Calculated properties

- Sc3Zn4Ge4 (C2/m): r2SCAN per-atom electron population of the occupied Ge(4p) states 3.7, band center ε_4p − E_F of occupied Ge states -3.67 eV
- GaCo2Sr (#166): r2SCAN per-atom electron population of the occupied Co(3d) states 7.9, band center ε_3d − E_F of occupied Co states -2.33 eV, per-atom electron population of the occupied Ga(4s) states 1.4, band center ε_4s − E_F of occupied Ga states -7.02 eV, per-atom electron population of the occupied Ga(4p) states 3.0, band center ε_4p − E_F of occupied Ga states -2.73 eV
- tau-boride Co21Zr2B6: r2SCAN per-atom electron population of the occupied Zr(4d) states 3.2, band center ε_4d − E_F of occupied Zr states -2.95 eV, per-atom electron population of the occupied Co(3d) states 7.8, band center ε_3d − E_F of occupied Co states -2.56 eV, per-atom electron population of the occupied B(2p) states 2.9, band center ε_2p − E_F of occupied B states -4.60 eV
- Pd2TiSc (#225): r2SCAN per-atom electron population of the occupied Sc(3d) states 1.8, band center ε_3d − E_F of occupied Sc states -2.71 eV, per-atom electron population of the occupied Ti(3d) states 2.8, band center ε_3d − E_F of occupied Ti states -1.92 eV, per-atom electron population of the occupied Pd(4d) states 9.3, band center ε_4d − E_F of occupied Pd states -3.88 eV
- C23H16 (#2): r2SCAN+rVV10 per-atom electron population of the occupied C(2p) states 3.1, C 2p-band center vs. VBM (occupied states) -5.24 eV, per-atom electron population of the occupied H(1s) states 0.7, H 1s-band center vs. VBM (occupied states) -5.74 eV
- Sc6Al2C (Fm-3m): r2SCAN per-atom electron population of the occupied Sc(3d) states 1.8, band center ε_3d − E_F of occupied Sc states -1.75 eV, per-atom electron population of the occupied Al(3p) states 2.8, band center ε_3p − E_F of occupied Al states -1.87 eV, per-atom electron population of the occupied C(2p) states 3.4, band center ε_2p − E_F of occupied C states -3.18 eV
- EuHfP2O8 (#12): r2SCAN per-atom electron population of the occupied P(3p) states 1.0, P 3p-band center vs. VBM (occupied states) -9.42 eV, per-atom electron population of the occupied O(2p) states 4.7, O 2p-band center vs. VBM (occupied states) -7.00 eV
- La3GeN (#127): r2SCAN+rVV10 per-atom electron population of the occupied Ge(4p) states 3.0, band center ε_4p − E_F of occupied Ge states -1.86 eV, per-atom electron population of the occupied N(2p) states 3.9, band center ε_2p − E_F of occupied N states -3.20 eV
- AgAu5 (P4/mmm): r2SCAN per-atom electron population of the occupied Ag(4d) states 9.9, band center ε_4d − E_F of occupied Ag states -4.65 eV, per-atom electron population of the occupied Au(5d) states 9.8, band center ε_5d − E_F of occupied Au states -4.30 eV
- C24H24MnN6O10 (#2): r2SCAN+rVV10 per-atom electron population of the occupied C(2p) states 2.6, C 2p-band center vs. VBM (occupied states) -5.93 eV, per-atom electron population of the occupied O(2p) states 4.6, O 2p-band center vs. VBM (occupied states) -5.02 eV
- TlCe2CuS4 (Cmcm): r2SCAN per-atom electron population of the occupied Tl(6s) states 1.9, Tl 6s-band center vs. VBM (occupied states) -5.35 eV, per-atom electron population of the occupied Tl(6p) states 0.8, per-atom electron population of the occupied Ce(5d) states 1.8, per-atom electron population of the occupied Ce(4f) states 1.2, Ce 4f-band center vs. VBM (occupied states) -0.28 eV
- BiGa2Hf5 (#140): r2SCAN per-atom electron population of the occupied Hf(5d) states 3.1, band center ε_5d − E_F of occupied Hf states -1.68 eV, per-atom electron population of the occupied Ga(4s) states 1.1, band center ε_4s − E_F of occupied Ga states -6.73 eV, per-atom electron population of the occupied Ga(4p) states 2.5, band center ε_4p − E_F of occupied Ga states -2.44 eV
- InYTe2 (#156): r2SCAN+rVV10 per-atom electron population of the occupied Te(5p) states 4.6, Te 5p-band center vs. VBM (occupied states) -2.63 eV
- BiCu6Y12 (#204): r2SCAN per-atom electron population of the occupied Bi(6p) states 3.9, band center ε_6p − E_F of occupied Bi states -3.20 eV
- ordered Sr0.5Ca0.5Se (#129): r2SCAN+rVV10 per-atom electron population of the occupied Se(4p) states 5.5, Se 4p-band center vs. VBM (occupied states) -1.35 eV
- BeIr2Gd2 (#71): r2SCAN per-atom electron population of the occupied Gd(5d) states 2.1, band center ε_5d − E_F of occupied Gd states -2.71 eV, per-atom electron population of the occupied Gd(4f) states 7.1, band center ε_4f − E_F of occupied Gd states -5.00 eV, per-atom electron population of the occupied Ir(5d) states 8.0, band center ε_5d − E_F of occupied Ir states -2.72 eV
- W5V5Si6 (#38): r2SCAN per-atom electron population of the occupied V(3d) states 4.1, band center ε_3d − E_F of occupied V states -2.27 eV, per-atom electron population of the occupied W(5d) states 5.1, band center ε_5d − E_F of occupied W states -2.93 eV, per-atom electron population of the occupied Si(3p) states 2.9, band center ε_3p − E_F of occupied Si states -4.42 eV
- Ca3Tl5Cl12 (#189): r2SCAN+rVV10 per-atom electron population of the occupied Tl(6s) states 1.9, band center ε_6s − E_F of occupied Tl states -3.12 eV, per-atom electron population of the occupied Tl(6p) states 0.8, per-atom electron population of the occupied Cl(3p) states 5.6, band center ε_3p − E_F of occupied Cl states -2.04 eV
- SnGa2MgO6 (#146): r2SCAN per-atom electron population of the occupied Sn(5p) states 0.9, Sn 5p-band center vs. VBM (occupied states) -3.39 eV, per-atom electron population of the occupied O(2p) states 5.1, O 2p-band center vs. VBM (occupied states) -1.98 eV
- ScY2Ca3Se6 (#12): r2SCAN per-atom electron population of the occupied Y(4d) states 2.2, per-atom electron population of the occupied Sc(3d) states 1.9, band center ε_3d − E_F of occupied Sc states -2.93 eV, per-atom electron population of the occupied Se(4p) states 5.0, band center ε_4p − E_F of occupied Se states -4.83 eV
- Pd5Zr (#65): r2SCAN per-atom electron population of the occupied Zr(4d) states 2.7, band center ε_4d − E_F of occupied Zr states -3.25 eV, per-atom electron population of the occupied Pd(4d) states 9.3, band center ε_4d − E_F of occupied Pd states -2.89 eV
- RuTh2B10 (#55): r2SCAN per-atom electron population of the occupied Th(6d) states 2.2, band center ε_6d − E_F of occupied Th states -4.30 eV, per-atom electron population of the occupied Th(5f) states 0.7, band center ε_5f − E_F of occupied Th states -2.45 eV, per-atom electron population of the occupied Ru(4d) states 7.0, band center ε_4d − E_F of occupied Ru states -3.16 eV
- Mg2Ir2Ge (Immm): r2SCAN per-atom electron population of the occupied Ir(5d) states 8.4, band center ε_5d − E_F of occupied Ir states -2.88 eV, per-atom electron population of the occupied Ge(4s) states 1.5, band center ε_4s − E_F of occupied Ge states -9.64 eV, per-atom electron population of the occupied Ge(4p) states 3.0, band center ε_4p − E_F of occupied Ge states -4.61 eV
- La2IrIn (P4/mmm): r2SCAN per-atom electron population of the occupied La(5d) states 2.1, band center ε_5d − E_F of occupied La states -2.45 eV, per-atom electron population of the occupied La(4f) states 0.2, band center ε_4f − E_F of occupied La states -1.79 eV, per-atom electron population of the occupied Ir(5d) states 8.0, band center ε_5d − E_F of occupied Ir states -2.47 eV
- Cu2Co3La (#191): r2SCAN per-atom electron population of the occupied La(5d) states 2.7, band center ε_5d − E_F of occupied La states -2.86 eV, per-atom electron population of the occupied La(4f) states 0.2, band center ε_4f − E_F of occupied La states -2.03 eV, per-atom electron population of the occupied Co(3d) states 7.8, band center ε_3d − E_F of occupied Co states -2.34 eV
- RhZnBi2O6 (#146): r2SCAN per-atom electron population of the occupied Bi(6s) states 1.8, band center ε_6s − E_F of occupied Bi states -9.13 eV, per-atom electron population of the occupied Bi(6p) states 1.3, band center ε_6p − E_F of occupied Bi states -4.50 eV, per-atom electron population of the occupied Zn(3d) states 9.9, band center ε_3d − E_F of occupied Zn states -5.64 eV
- Ni5HfSb (#123): r2SCAN per-atom electron population of the occupied Sb(5p) states 3.7, band center ε_5p − E_F of occupied Sb states -4.40 eV
- BaK2GeSe4 (#121): r2SCAN+rVV10 per-atom electron population of the occupied K(3p) states 6.0, K 3p-band center vs. VBM (occupied states) -13.20 eV, per-atom electron population of the occupied Ba(5p) states 6.0, Ba 5p-band center vs. VBM (occupied states) -12.51 eV, per-atom electron population of the occupied Ge(4s) states 1.3, Ge 4s-band center vs. VBM (occupied states) -8.76 eV
- BiAg5F8 (#119): r2SCAN per-atom electron population of the occupied F(2p) states 5.7, F 2p-band center vs. VBM (occupied states) -3.83 eV
- Rb4GeP4S12 (#15): r2SCAN+rVV10 per-atom electron population of the occupied Rb(4p) states 6.0, Rb 4p-band center vs. VBM (occupied states) -9.80 eV, per-atom electron population of the occupied Ge(4s) states 1.2, Ge 4s-band center vs. VBM (occupied states) -10.32 eV, per-atom electron population of the occupied Ge(4p) states 2.2, per-atom electron population of the occupied P(3p) states 2.9
- Cu2BaTe2Se6 (#2): r2SCAN+rVV10 per-atom electron population of the occupied Ba(5p) states 6.0, Ba 5p-band center vs. VBM (occupied states) -13.26 eV, per-atom electron population of the occupied Cu(3d) states 9.5, Cu 3d-band center vs. VBM (occupied states) -3.21 eV, per-atom electron population of the occupied Te(5s) states 1.9, Te 5s-band center vs. VBM (occupied states) -11.29 eV
- AlCaSr2Ge2 (#72): r2SCAN per-atom electron population of the occupied Al(3p) states 2.1, band center ε_3p − E_F of occupied Al states -4.43 eV, per-atom electron population of the occupied Ge(4s) states 1.6, band center ε_4s − E_F of occupied Ge states -8.41 eV, per-atom electron population of the occupied Ge(4p) states 3.9, band center ε_4p − E_F of occupied Ge states -2.31 eV